Calculated properties

According to ωB97M-V//ωB97X-D3(BJ), the appearance of H⁺ from gaseous GaH₂(NH₂) under electron impact (co-products: GaH(NH₂) + 2 e⁻) (remark: not checked against measurements) has an Eth (thermochemical, 0 K) of 16.92 eV.
According to ωB97M-V/SMD//B3LYP-D4 with no outer waters, [MoO₂(O₂)(H₂O)₂] (solvent: water) (roughly trigonal prismatic, singlet, ligand bound by 2 O; ligand, in any protonation state: peroxide) has a Mo–ligand Wiberg bond order (O donor) of 0.69, a lowest molybdenum–oxido Wiberg bond order of 1.60, a largest Mo=O Wiberg bond index of 1.62, a smallest Wiberg bond order among the Mo–OH2 bonds of 0.29 and a largest Mo–O(water) Wiberg bond index of 0.30.
At the CCSD(T)//ωB97X-D3(BJ) level, the gas-phase dissociative electron attachment e⁻ + GeMeCl → GeMe + Cl⁻ (remark: not checked against measurements) shows an Eth (thermochemical, 0 K) of 0.60 eV.
At the r²SCAN level, the C_O–Al_Hf pair in ordered Hf₀.₅Zr₀.₅O₂ (Pc) (alloy with ordered site occupancies, energetically preferred defect structure taken separately for each charge) (remark: not checked against measurements) shows a trace of the relaxation volume tensor for q = +3, EF at the VBM of 4.8 Å3, a relaxation volume in charge state +3 with the Fermi level at the conduction band minimum of 11.0 Å3, a biaxial strain coefficient of the formation energy ((001) plane, tensile strain positive) in charge state +3, Fermi energy at the valence-band maximum of -129 meV/% and a formation energy strain slope, uniaxial tension ∥ [100], q = +3, EF − E_VBM = 0 of -79 meV/%.
At the rev-vdW-DF2 level, CHCHCHCHC_ads on ruthenium (10-11) shows a total net Bader charge summed over the adsorbate atoms of -1.04 e, a Δφ on adsorption at 0.93 nm² per adsorbate of -0.74 eV and a highest harmonic wavenumber of the adsorbate of 3052 1/cm.
According to ωB97X-D3(BJ), gaseous AlH2(AsH3) (name: (arsine)dihydridoaluminium) has an Al Hirshfeld charge of 0.10 e, a q_Hirshfeld of each terminal H on the central Al of -0.17 e, a Hirshfeld charge on the arsine ligand of 0.25 e, a Hirshfeld spin population ρ_spin(Al) of 0.77, a Hirshfeld spin density on each terminal H of the central Al atom of 0.05 and a Hirshfeld spin population on the arsine ligand of 0.13.
At the PW6B95-D3(BJ)//ωB97X-D3(BJ) level, the gas-phase protolysis HfCl4 + HI → HfCl3I + HCl (remark: the same calculation in ωB97M-V missed its lab check on transition metals' reaction enthalpies) shows an enthalpy of reaction at 298 K of 14.3 kJ/mol.
At the r2SCAN+rVV10//rev-vdW-DF2 level, Hdmap adsorbed on Cu(111) (Hdmap: 1-dimethylamino-2-propanol) (remark: the same calculation in rev-vdW-DF2 missed its lab check) shows a surface binding energy of the adsorbate, Eb (negative if bound) of -1.07 eV and a formation energy ΔEf with respect to gaseous CH₄, H₂O, NH₃ and H₂ of 4.01 eV.
At the r2SCAN+rVV10 level, a short-circuited RuO₂(100)/Hf₀.₅Zr₀.₅O₂(001)/RuO₂(100) capacitor with a polar Pca2_1 film and O-terminated electrodes (4 cation planes thick, ordered alloy, rutile RuO2 strained to fit the film, abrupt single-domain model, polarization counted from cubic fluorite, polarity named as it started, at the interface that the polarization points away from) (remark: not checked against measurements; the film distorted out of its phase; the film reconstructed here) shows a vertical distance between the outermost film cations and the electrode's surface plane of 1.64 Å, an out-of-plane buckling of the electrode's atomic layer adjacent to the film of 0.38 Å, a Bader charge per unit area of the electrode half nearer the interface of -1.30 e/nm², an average Bader charge of the film's outermost O atoms of -1.10 e and a furthest extent of the film's oxygen beyond its last cation layer towards the electrode of 1.40 Å.
At the DD-PBE0 + transition-state theory with r2SCAN prefactors level, vacant O site in amorphous In–Ga–Zn oxide (In:Ga:Zn = 1:4:1) (174-atom model no. 8) (remark: a learned potential made the glass; not checked against measurements) shows a trap-limited defect diffusivity at 100 °C as log10(D in cm²/s), EF at the CBM, trapping in charge state 0 of -34.6, a trap-limited defect diffusivity at 200 °C as log10(D in cm²/s), EF at the CBM, trapping in charge state 0 of -27.4, a trap-limited defect diffusivity at 300 °C as log10(D in cm²/s), EF at the CBM, trapping in charge state 0 of -22.6 and a trap-limited defect diffusivity at 400 °C as log10(D in cm²/s), EF at the CBM, trapping in charge state 0 of -19.2.
According to r²SCAN, a Zn atom (bonded to 4 O; 3.82 Å from the defect) at interstitial H (charge +1; as a hydroxyl; nearest metals Zn at 2.3 Å, Zn at 2.4 Å, Zn at 2.4 Å, Zn at 2.6 Å and Zn at 2.6 Å) in a-InZnO (In:Zn = 1:3) (remark: such values missed their lab check; a learned potential made the glass; the sign means little, as η is near 1) has a ⁶⁷Zn NMR quadrupolar coupling parameter C_Q of 17.7 MHz and a ηQ of 0.90.
At the RPBE//rev-vdW-DF2 level, CH₃CH₂CH₂* -> CH₃CHCH₂* + H* on γ-TiAl(110) with Al termination shows an activation energy from the adsorbed reactant of 1.21 eV.
At the PBEsol ΔSCF on r2SCAN+rVV10 geometries level, an O atom (in C2H4O2; bonded to H and C) of reacted acetic acid (inserted into a surface Si-Si bond) on F/Si(100)-(2×1) (1 ML, one F per dimer atom) (adsorbed at a surface density of 0.85 × 10¹⁴ per cm²) (remark: not checked against measurements; other products may be lower) shows an O 1s BE shift (ref. O bound to H and C in AcOH gas) of -1.01 eV.
At the ωB97M-V//ωB97X-D3(BJ) level, gaseous RhOCl2⁻ (triplet, anion of: dichlorooxorhodium) (remark: the singlet is spin-contaminated, so the true gap is probably about twice this) shows a singlet–triplet splitting ΔEST (singlet minus triplet, no ZPE) of 0.24 eV.
At the r²SCAN level, a vacancy of Hf next to interstitial H in monoclinic HfO2 (P21/c) (charge -1, atom: O with 1 O at 1.48 Å and 2 Hf at 2.14 to 2.15 Å, 2.1 Å from the defect) shows a ground-state q_Bader(O) of -0.73 e and a Bader charge difference Δq of O (defective minus pristine crystal) of 0.56 e.
At the LAK with a full core hole on r2SCAN geometries level, an O atom (neighbours Zn at 1.94 Å (which has 5 O), Ga at 1.95 Å (5 O), Ga at 2.02 Å (5 O), Zn at 2.08 Å (5 O)) in InGaZnO₄ in the amorphous phase (melt-quench model no. 6, without defects, 1 eV smearing, energy calibration from the experimental ZnO peak position) (remark: such values missed their lab check; a learned potential made the glass) shows an O K-edge onset energy (σ = 0.25 Mb) of 532.59 eV, an absorption-weighted mean photon energy ⟨E⟩ at the O K edge from 528 to 548 eV of 539.10 eV, a location of the 1st of 2 maxima in the O K-edge absorption cross-section of 534.8 eV and an energy of the 2nd of 2 peaks in the O K-edge XANES of 541.5 eV.
At the RPBE + transition-state theory with r2SCAN vibrations level, OsAl (Pm-3m) (stoichiometric compound) (remark: the same calculation in r2SCAN missed its lab check on diffusion in compounds; uses lower magnetic states in which it wasn't relaxed; a lower path may exist) shows an Ea(Df.u., 300 °C) for net transport of whole formula units, non-tracer of 4.85 eV, a common logarithm of the net-transport formula-unit diffusivity (not a tracer diffusivity) in cm²/s at 100 °C of -63.6, a common logarithm of the net-transport formula-unit diffusivity (not a tracer diffusivity) in cm²/s at 300 °C of -40.8 and a common logarithm of the net-transport formula-unit diffusivity (not a tracer diffusivity) in cm²/s at 400 °C of -34.5.
According to r²SCAN, an O atom (bonded to 2 In and 2 Zn; 3.20 Å from the defect) at an O vacancy holding one H (charge +1; as H on metal; the missing O was bonded to 2 In and 2 Zn; nearest metals Zn at 2.0 Å, In at 2.2 Å, In at 2.2 Å, Zn at 2.5 Å and Zn at 3.5 Å) in a-InGaZnO (In:Ga:Zn = 2:1:1) (remark: not checked against measurements; a learned potential made the glass; without the cell's charged background, about 0.2 eV higher per unit of positive charge; with the core hole its sign may differ) has an O 1s binding energy shift without final-state effects, relative to the O average in the defect-free film of 0.07 eV and a ΔEB(O 1s, initial state) with respect to the same site in the defect-free cell of 0.18 eV.
According to r2SCAN-D4//ωB97X-D3(BJ), gaseous ZrCl(OEt) (name: chloro(ethoxo)zirconium) (remark: not checked against measurements) has a vertical detachment energy of the anion of 0.92 eV.
At the B3LYP-D4/C-PCM with no outer waters level, [Mg(OH)₂(H₂O)₄] (solvent: water) (distorted octahedron, spin multiplicity 1) shows a Mg–O(hydroxo) bond length of 1.993 Å, a r_min(Mg–O_water) of 2.139 Å and a max. magnesium–water bond length r(Mg–Ow) of 2.223 Å.
According to rev-vdW-DF2, Ir₄Si₅ (P2₁/m) has a volume per atom of 14.7 Å3/atom.
According to r2SCAN+rVV10, wurtzite-type GaN with magnesium substituted on 4.17% and germanium on 4.17% of the cation sites (zero pressure, one Ga₄₄Mg₂Ge₂N₄₈ SQS, single-domain state) (remark: this method missed its lab check) has a piezo coefficient d33 of 2.8 pm/V, a piezo coefficient d31 of -1.5 pm/V, a piezo coefficient d15 of -3.3 pm/V and an effective thin-film piezoelectric constant d33,f, clamped in plane, along c of 2.08 pm/V.
According to r2SCAN+rVV10, a surface O atom (bonded to H and 2 Al; donating an H bond to F; 2.0 Å below the adsorbate-free surface's top heavy atom) beside reacted HF (split into F (on Al) and H (on O)) on amorphous Al2O3 with 7.2 F per nm² (coverage 0.90 per nm²) (remark: one small patch, and a learned potential made the glass; the surface is metastable, as it has a lower form; other products may be lower) has a bonded O–H distance of 0.98 Å, a bonded O–Al distance of 1.84 Å and a H···F distance as donor D in D–H···F of 1.67 Å.
At the RPBE on r2SCAN geometries level, one impact of a neutral 25 eV Ar atom on rearranged form of amorphous SiO2 with F (incident along the normal, on a line that passes 0.81 Å from F at the top and 1.47 Å from Si 1.3 Å below the top, slab at 0 K, at the moment of the greatest force on the projectile) (remark: not checked against measurements; one trajectory, not a mean; a learned potential made the glass) shows a potential energy V (zero for the slab at rest with the projectile far away) of 8.40 eV.
According to harmonic transition-state theory on r2SCAN+rVV10//rev-vdW-DF2, the reaction Ti(N(CH3)2)2* → Ti(N(CH3)2)* + N(CH3)2* on Al-terminated Al3Ti(110) (remark: the same calculation in rev-vdW-DF2 missed its lab check on barriers; the program warned about an electronic state; may include the slab's own magnetism) has a base-10 logarithm of the per-site reverse rate constant in s⁻¹ at 300 °C and unit coverages of 8.9.
According to harmonic transition-state theory on RPBE//rev-vdW-DF2, MoO₂Br₂* + SiCl₃* -> MoO₂Br* + SiBrCl₃* on Si-terminated tetragonal MoSi₂ (112) (remark: further bonds break past the saddle) has a 200 °C forward rate constant per site at unit coverages, log10(k/s⁻¹) of 2.0, a 300 °C forward rate constant per site at unit coverages, log10(k/s⁻¹) of 3.8 and a 400 °C forward rate constant per site at unit coverages, log10(k/s⁻¹) of 5.1.
At the transition-state theory on ωB97M-V//PBE0-D3(BJ) with Lindemann falloff level, the gas-phase reaction HCOOH → H2O + CO (remark: this method missed its lab check on main-group rates) shows a lg(k/s⁻¹) at 300 °C in 100 Pa of N₂ of -13.2.
According to r2SCAN-D4/SMD//B3LYP-D4 with no outer waters, the aqueous conversion of [CdCl2(H2O)4] (octahedral, singlet) to [CdCl2(H2O)2] (tetrahedral, singlet) (balanced with H2O(l)) (remark: not checked against measurements) has a standard Gibbs energy change at 25 °C of -2.9 kJ/mol.
According to ωB97M-V//ωB97X-D3(BJ), the reaction CoCl(CO)₃(g) + e⁻ → CoCl(CO)₂⁻(g) + CO⁺(g) + e⁻ (remark: not checked against measurements; a ground state's spin is unsure; spin-contaminated) has an Eth (thermochemical, 0 K) of 13.49 eV.
At the r²SCAN level, interstitial C near the interface of SiO2 on the polar faces of 4H-SiC (4.2 Å into the 4H-SiC from interface 1, the Si face, (0001), of 4H-SiC against SiO2, bonded to 1 C + 2 Si at charge +2, bonded to 1 C + 3 Si at charge -2) (remark: one site in one model; shallow levels aren't counted; a lower state of another sort isn't counted; its depth differs with its charge) shows a lowest-formation-energy charge state with the Fermi level at the valence band edge of 4H-SiC of 2 e and a thermodynamically stable charge state with the Fermi level at the 4H-SiC CBM of -1 e.
According to r2SCAN+rVV10//rev-vdW-DF2, SiClN(C(CH₃)(NCH₃))(CH₃)* + Cl* formation from SiCl₂N(C(CH₃)(NCH₃))(CH₃)* on (110)-oriented, Ru/Si-terminated RuSi in its CsCl-type phase (remark: the same calculation in rev-vdW-DF2 missed its lab check) has an activation energy from the adsorbed reactant of 0.78 eV.
According to ωB97M-V/SMD//B3LYP-D4, the aqueous cleavage of the Si-N bond of Si(NHSiH3)3-NH2 (a cluster model of silicon nitride) by water (helped by NH4⁺) (3 further explicit waters, etchant at 1 mol/L, associative path) (remark: this method missed its lab check) has an E_elec(RC) rel. to isolated reactants of -38.8 kJ/mol, an Eel(adduct intermediate) − Eel(separated reactants) of -76.8 kJ/mol, an Eel(TS2, Si–N cleavage) − Eel(separated reactants) of -65.0 kJ/mol and an electronic energy of the post-reaction complex with respect to the separated reactants of -91.3 kJ/mol.